DFT results

[r²SCAN] ordered Zr₀.₂₅Ti₀.₇₅CoSi [I4mm, tetragonal]: density ρ = 5.926 g cm⁻³, ⟨d_NN⟩ = 2.402 Å, a = 5.146 Å, lattice parameter c = 12.34 Å, average distance from Zr to its 9 nearest neighbors = 2.722 Å, average distance from Ti to its 9 nearest neighbors = 2.681 Å
[PBEsol] FeMn₂Sn [P4/mmm, tetragonal]: density ρ = 8.914 g cm⁻³, ⟨d_NN⟩ = 2.651 Å, a = 3.771 Å, lattice parameter c = 3.726 Å, average distance from the Sn site to its 14 nearest neighbors = 2.809 Å
[r²SCAN] Al₃Hf₈Pb [P422, tetragonal]: density ρ = 11.36 g cm⁻³, ⟨d_NN⟩ = 2.799 Å, a = 6.836 Å, lattice parameter c = 5.368 Å, average distance from Pb to its 10 nearest neighbors = 2.933 Å, average distance from Al to its 10 nearest neighbors = 2.859 Å
[r²SCAN] MnCo2Sn [Fm-3m], +3% uniaxial strain along [110]: density ρ = 9.047 g cm⁻³, ⟨d_NN⟩ = 2.563 Å, distance from cobalt to the closest atom in its first coordination shell = 2.560 Å, maximum distance from Co to its first-shell neighbors = 2.622 Å, mean lateral strain ε_lat = -0.715 %
[r²SCAN] NiGaP [F-43m]: density ρ = 6.339 g cm⁻³, ⟨d_NN⟩ = 2.385 Å, a = 5.507 Å, average distance from the Ga site to its 4 nearest neighbors = 2.385 Å
[r²SCAN] Y2In3Ga3N8 [P3m1]: density ρ = 5.986 g cm⁻³, ⟨d_NN⟩ = 2.061 Å, a = 3.464 Å, lattice parameter c = 22.51 Å, average distance from the Y site to its 4 nearest neighbors = 2.204 Å
[HSE06] ordered Mg₀.₇₅Zn₀.₂₅S₀.₇₅Te₀.₂₅ [R3m, rhombohedral]: density ρ = 3.085 g cm⁻³, ⟨d_NN⟩ = 2.455 Å, a = 8.185 Å, lattice parameter c = 10.08 Å, average distance from the Mg site to its 4 nearest neighbors = 2.534 Å
[PBEsol] Fe₃Ni₂Pt [Cmmm, orthorhombic]: density ρ = 11.36 g cm⁻³, ⟨d_NN⟩ = 2.497 Å, a = 3.607 Å, length of lattice vector b = 10.71 Å, lattice parameter c = 3.633 Å, average distance from the Ni site to its 12 nearest neighbors = 2.536 Å
[r²SCAN] Cl₂HK [R-3m, rhombohedral]: density ρ = 1.499 g cm⁻³, ⟨d_NN⟩ = 1.954 Å, a = 4.871 Å, lattice parameter c = 17.95 Å, average distance from the K site to its 6 nearest neighbors = 3.159 Å
[r²SCAN] CsORb₅Te₂ [Cm, monoclinic]: density ρ = 4.003 g cm⁻³, ⟨d_NN⟩ = 2.971 Å, a = 13.74 Å, length of lattice vector b = 7.962 Å, lattice parameter c = 6.304 Å, β (conventional cell) = 91.18 deg
[r²SCAN] ordered Cd₀.₆Mg₀.₄S₀.₂Te₀.₈ [R3m, rhombohedral]: density ρ = 4.751 g cm⁻³, ⟨d_NN⟩ = 2.711 Å, a = 4.517 Å, lattice parameter c = 55.09 Å, average distance from the Mg site to its 4 nearest neighbors = 2.737 Å
[r²SCAN] HfO₄Si [P2₁/m, monoclinic]: density ρ = 7.087 g cm⁻³, ⟨d_NN⟩ = 1.764 Å, a = 5.731 Å, length of lattice vector b = 3.524 Å, lattice parameter c = 6.827 Å, β (conventional cell) = 113.1 deg; vs experiment: HfO4Si (zircon type (hafnon), I41/amd): density = 6.95 g/cm³ (synthetic)
[r²SCAN] AsBi₃Hg₂Sn₂ [C2, monoclinic]: density ρ = 7.998 g cm⁻³, ⟨d_NN⟩ = 2.734 Å, a = 14.28 Å, length of lattice vector b = 6.448 Å, lattice parameter c = 6.699 Å, β (conventional cell) = 115.5 deg
[r²SCAN] Si₄Ti₃ [I4/mmm, tetragonal]: density ρ = 4.156 g cm⁻³, ⟨d_NN⟩ = 2.651 Å, a = 3.273 Å, lattice parameter c = 19.09 Å, mean first-shell distance at the Ti site = 2.822 Å
[r²SCAN] BaBe2Sb2 [I4/mmm]: density ρ = 5.396 g cm⁻³, ⟨d_NN⟩ = 2.755 Å, a = 4.146 Å, lattice parameter c = 14.28 Å, average distance from the Sb site to its 4 nearest neighbors = 2.542 Å
[r²SCAN] ZrTiV2Si2 [P4mm]: density ρ = 5.342 g cm⁻³, ⟨d_NN⟩ = 2.578 Å, a = 3.606 Å, lattice parameter c = 7.105 Å, average distance from the V site to its 8 nearest neighbors = 2.543 Å
[r²SCAN] Cd₂Nb₂O₇ [Fd-3m, cubic]: density ρ = 6.192 g cm⁻³, ⟨d_NN⟩ = 2.045 Å, a = 10.39 Å, average distance from the Nb site to its 6 nearest neighbors = 1.969 Å; vs experiment: density = 6.28 g/cm³ (cubic, 298 K), a = 10.372 Å (cubic, 298 K)
[r²SCAN] TaFe3Ni2 [Fmm2]: density ρ = 10.11 g cm⁻³, ⟨d_NN⟩ = 2.411 Å, a = 4.696 Å, length of lattice vector b = 8.136 Å, lattice parameter c = 8.013 Å, average distance from the Fe site to its 15 nearest neighbors = 2.794 Å
[r²SCAN] RhTiZn [C2/c, monoclinic]: density ρ = 8.299 g cm⁻³, ⟨d_NN⟩ = 2.570 Å, a = 4.605 Å, length of lattice vector b = 8.424 Å, lattice parameter c = 4.586 Å, β (conventional cell) = 103.5 deg
[HSE06] INaO₆Sr₂ [Fm-3m, cubic]: density ρ = 5.231 g cm⁻³, ⟨d_NN⟩ = 2.095 Å, a = 8.117 Å, average distance from Sr to its 12 nearest neighbors = 2.875 Å
[r²SCAN] LaCuO [P4/nmm]: density ρ = 6.078 g cm⁻³, ⟨d_NN⟩ = 2.540 Å, a = 3.970 Å, lattice parameter c = 7.574 Å, average distance from the Cu site to its 9 nearest neighbors = 3.186 Å
[HSE06] HgLiMgP [F-43m, cubic]: density ρ = 5.994 g cm⁻³, ⟨d_NN⟩ = 2.870 Å, a = 6.628 Å, average distance from the P site to its 8 nearest neighbors = 2.870 Å
[r²SCAN] CuNi₃Ti₄ [Pmmm, orthorhombic]: density ρ = 6.600 g cm⁻³, ⟨d_NN⟩ = 2.568 Å, a = 3.024 Å, length of lattice vector b = 4.238 Å, lattice parameter c = 8.463 Å, average distance from the Ni site to its 8 nearest neighbors = 2.596 Å
[r²SCAN] MoSiTa [Ima2, orthorhombic]: density ρ = 11.08 g cm⁻³, ⟨d_NN⟩ = 2.559 Å, a = 5.012 Å, length of lattice vector b = 6.044 Å, lattice parameter c = 6.037 Å, average distance from the Ta site to its 15 nearest neighbors = 2.969 Å
[r²SCAN] Co₂Si [Fm-3m, cubic], (001) in-plane biaxial strain of -1%: density ρ = 6.855 g cm⁻³, ⟨d_NN⟩ = 2.256 Å, distance from silicon to the closest atom in its first coordination shell = 2.256 Å, maximum distance from Si to its first-shell neighbors = 2.256 Å, lattice strain Δd/d_0 of the (001) planes = 1.095 %; vs experiment: unstrained Co2Si (C37, Pnma): density = 7.28 g/cm³
[PBEsol] CoSiSn [P2₁/m, monoclinic]: density ρ = 7.354 g cm⁻³, ⟨d_NN⟩ = 2.415 Å, a = 4.535 Å, length of lattice vector b = 4.016 Å, lattice parameter c = 5.305 Å, β (conventional cell) = 105.9 deg
[PBEsol] CoFeSi₃Sn [C2, monoclinic]: density ρ = 6.578 g cm⁻³, ⟨d_NN⟩ = 2.429 Å, a = 5.015 Å, length of lattice vector b = 7.839 Å, lattice parameter c = 4.778 Å, β (conventional cell) = 121.3 deg
[r²SCAN] TiRu [Pnma]: density ρ = 8.323 g cm⁻³, ⟨d_NN⟩ = 2.425 Å, a = 5.392 Å, length of lattice vector b = 4.334 Å, lattice parameter c = 5.086 Å, average distance from the Ru site to its 11 nearest neighbors = 2.741 Å
[PBEsol] CdCu₄O₅ [I-4m2, tetragonal]: density ρ = 6.236 g cm⁻³, ⟨d_NN⟩ = 1.955 Å, a = 3.274 Å, lattice parameter c = 22.19 Å, average distance from the Cu site to its 4 nearest neighbors = 1.933 Å
[PBEsol] AgLa₂Mg [Amm2, orthorhombic]: density ρ = 6.211 g cm⁻³, ⟨d_NN⟩ = 3.102 Å, a = 4.924 Å, length of lattice vector b = 3.493 Å, lattice parameter c = 12.74 Å, average distance from the La site to its 7 nearest neighbors = 3.339 Å
[r2SCAN+D3(BJ)] Zr3SeS [Cmcm]: density ρ = 6.291 g cm⁻³, ⟨d_NN⟩ = 2.661 Å, a = 5.063 Å, length of lattice vector b = 15.83 Å, lattice parameter c = 5.068 Å, average distance from Se to its 5 nearest neighbors = 2.731 Å
[r²SCAN] MgHgZn2Te4 [R3m]: density ρ = 5.699 g cm⁻³, ⟨d_NN⟩ = 2.704 Å, a = 4.458 Å, lattice parameter c = 43.98 Å, average distance from the Te site to its 4 nearest neighbors = 2.738 Å